Simulation summary

Q: What does PBEsol give for Au substituting for Ir in ZrTaIr2 (P4/mmm) (1 in 16)?
A: The substitution energy is 0.93 eV.

Q: What does mTASK give for Si substituting for N (6-fold site) in BaHfN2 (P4/nmm) (1 in 16)?
A: The net spin moment of the cell is 0.999 μB and the largest spin moment on one atom is 0.243 μB.